DFT results

Mo thermal ALD on Mo(110) with Mo(CH2CHCH2)4 as the precursor and (CH3)2NNH2 as the co-reactant, doses: 10 Pa for 2 s then 100 Pa for 10 s, with 5 s purges
functional: a mean-field microkinetic model on RPBE//rev-vdW-DF2 (worse than guessing on published processes)
remark: this model missed its lab check; the precursor already loosens a ligand as it lands; the model has no sink for the precursor's carbon, so any that stays limits growth; saturation is unsure, as dense layers rebuild the surface; no growth of Mo, with solid C favoured; that may be false, as this functional puts deposition too far uphill
net Mo growth per cycle (100 °C): 0.00 atoms/nm²
net Mo growth per cycle (200 °C): 0.00 atoms/nm²
net Mo growth per cycle (300 °C): 0.00 atoms/nm²
net Mo growth per cycle (400 °C): 0.00 atoms/nm²